Mo2S3Te (Imm2, No. 44), at a pressure of 4 GPa by PBE+D3(BJ) (remark: doubtful) → m_e* 0.60 m0
příbramite (copper antimony diselenide) (Pnma, No. 62), +3% (001) biaxial strain, out-of-plane dimension fixed by r²SCAN → m_e* 0.34 m0